First-principles data

[DFT (r2SCAN)] HfZrO₄ [Pc], Hᵢ-Ti_{Hf} associate, polar orthorhombic phase, Hf and Zr in alternate (001) planes, charge +1, C1 symmetry, local vibrational mode: the highest of 2, mainly a stretch of O-H: 1D anharmonic fundamental frequency along this mode = 3453 cm-1, ν_anh(0→2) = 6728 cm-1, anharmonic fundamental ν01 after H → D isotopic substitution = 2545 cm-1, anharmonic H/D frequency ratio = 1.357, relative anharmonic correction to the harmonic frequency = -4.7 %